| Compound | Symmetry | System | Functional | Remark | Result |
|---|---|---|---|---|---|
| (10-11) β-Po surface | - | d_slab = 13.1 Å | HSE12 | - | DOS near E_F (about ±0.2 eV) 0.370 states/eV per atom |
| (100) Pt5 Sc2 Zn1 surface | Pbam, #55 | d_slab = 13.9 Å | HSE | - | DOS near E_F (about ±0.2 eV) 0.208 states/eV per atom |
| YZr5Zn6 | Immm | (001) surface, 21.2 Å film | HISS | - | DOS near E_F (about ±0.2 eV) 0.460 states/eV per atom |
| Ge1 Rh1 Ru1 Ta1 | I-4m2, #119 | - | GGA-PBEsol | - | DOS near E_F (about ±0.2 eV) 0.343 states/eV per atom; average Fermi velocity 3.348 10⁵ m/s; shear modulus (VRH average) 54.64 GPa; isotropic Young's modulus in the Voigt–Reuss–Hill (VRH) scheme 153.1 GPa; C11 291.5 GPa; C12 268.1 GPa |
| (110) V3 W5 surface | P4/mmm, #123 | d_slab = 4.4 Å | HISS | - | DOS near E_F (about ±0.2 eV) 0.902 states/eV per atom |
| (001) Sb3 Se2 Te2 surface | C2/m, #12 | d_slab = 14.3 Å | HISS | - | DOS near E_F (about ±0.2 eV) 0.234 states/eV per atom |
| (100) Au8 Ga2 Sc1 surface | P-1, #2 | d_slab = 9.9 Å | GGA-PBEsol | - | DOS near E_F (about ±0.2 eV) 0.355 states/eV per atom |
| (110) In1 Nb1 Zr2 surface | P4/mmm, #123 | d_slab = 5.0 Å | r²SCAN | - | DOS near E_F (about ±0.2 eV) 1.188 states/eV per atom |
| SrRh2O6 | P-31m | (11-20) surface, 7.8 Å film | r²SCAN | - | DOS near E_F (about ±0.2 eV) 0.223 states/eV per atom; degree of spin polarisation around E_F -91.09 %; maximum site-projected spin moment 0.481 μB |
| (100) Al3 Ir1 surface | P4₂/mnm, #136 | d_slab = 6.5 Å | r²SCAN+D3(BJ) | - | DOS near E_F (about ±0.2 eV) 0.393 states/eV per atom |
| TaW5 | C2/m | - | HSE | - | DOS near E_F (about ±0.2 eV) 0.272 states/eV per atom |
| (10-11) Hf2 Ir3 Y2 surface | R-3m, #166 | d_slab = 7.8 Å | GGA-PBEsol | - | DOS near E_F (about ±0.2 eV) 0.798 states/eV per atom |
| (001) Ge6 Mo1 Nb2 surface | C222, #21 | d_slab = 6.7 Å | r²SCAN | - | DOS near E_F (about ±0.2 eV) 0.825 states/eV per atom |
| (101) Nb1 Pd1 surface | P4/mmm, #123 | d_slab = 11.5 Å | r²SCAN | - | DOS near E_F (about ±0.2 eV) 0.990 states/eV per atom |
| (001) Ag1 Al1 surface | P2₁/m, #11 | d_slab = 13.3 Å | HSEsol | doubtful | DOS near E_F (about ±0.2 eV) 0.217 states/eV per atom |
| (101) As1 Ti1 V1 surface | P4/nmm, #129 | d_slab = 9.5 Å | SOGGA | - | DOS near E_F (about ±0.2 eV) 0.989 states/eV per atom |